crystal, space group, case, functional, computed energy band gap [eV]
Al2As3Ga, P3m1, lattice fixed to that of GaAl2P3, PBEsol, 1.09